Computed values

* CuSbTeSe (space group Pnma), temperature: 600, bands: hse06, carriers: electrons, doping: 19: strained cells' levels (r2SCAN, without spin-orbit coupling) electron DP constant 4.2 eV
* Ta4W3Sn (space group Im-3m, #229): r2SCAN+rVV10 shear modulus G 107 GPa, Young's modulus 280 GPa
* Nb6IrAl (space group Pm-3): r²SCAN net magnetization 0.00 Bohr magnetons per atom
* Ba2CuMoO6 (space group I4/mmm, #139): r2SCAN+U maximum atomic magnetic moment μ_max 0.72 μB, magnetization 0.00 T, energy of the lowest non-ferromagnetic order relative to the ferromagnetic state -23 meV per magnetic atom
* Na4SnP6O18 (space group P1, #1), gap: G0W0: the Bethe-Salpeter equation (on r2SCAN's bands, from G0W0's gap) calculated energy of the lowest optically active exciton (with Eg from G0W0) 6.01 eV
* La2BeO4 (space group Pnma, #62): r²SCAN calculated bandgap energy 4.22 eV
* Ba2AuP (space group Fm-3m, #225): HSE06 net magnetization 0.00 Bohr magnetons per atom
* NaBaMgGaS4 (space group I-4, #82): TASK calculated direct–fundamental bandgap difference (TASK) 0.32 eV
* Cd4Te3I2 (space group I-4m2, #119): rev-vdW-DF2 mean atomic volume 37.4 Å3/atom
* Mg2TeBr2 (space group R3m, #160): HSE06+D3 mean atomic volume 25.5 Å3/atom
* Au5Si3 (space group Pnc2): PBEsol bulk modulus B 119 GPa
* KZnH3 (space group Pnma): HSE06 calculated bandgap energy 4.71 eV
* YGaH (space group Cmcm, #63): r²SCAN formation energy per atom -0.75 eV atom⁻¹
* BaSi2PN5 (space group P2_12_12_1, #19): HSE06 calculated bandgap energy 5.11 eV
* Ca2AgO3 (space group Immm, #71): r²SCAN shear modulus G 47 GPa, Young's modulus 123 GPa
* LiBeP (space group P6_3mc, #186), (10-10) slab: r2SCAN+rVV10 specific surface energy 1.06 J m⁻²
* LaY3Rh3PtSbTe3 (space group R3m), (01-18) surface: r2SCAN+rVV10 (remark: may be polar) specific surface energy 1.23 J m⁻²
* stannite Cu2HgSiTe4: r2SCAN's bands fitted to HSE06's (with spin-orbit coupling) SOC-included HSE06 gap of the input bands 0.65 eV
* ZnWN2 (space group P3m1, #156), temperature: 300, grain: 100: HSE06 c-axis κl at T = 300 K obtained by solving the BTE at the HSE06 level 10.82 W m-1 K-1
* AlTa2O6 (space group P4_2/mnm, #136): r2SCAN+rVV10 net magnetization 0.00 Bohr magnetons per atom
* ScHfAu4 (space group P4/mmm), (210) surface: r²SCAN E_vac − EF 4.09 eV
* LaNiN (space group P4_2/mmc, #131), (001) slab, NM calculation: r²SCAN specific surface energy 1.26 J m⁻²
* Hf2CN (space group I4_1/amd, #141): r²SCAN bulk modulus B 264 GPa
* Ag3TaSe4 (space group P-43m, #215), temperature: 900, bands: hse06, carriers: electrons, doping: 19: strained cells' levels (r2SCAN, without spin-orbit coupling) electron DP constant 2.7 eV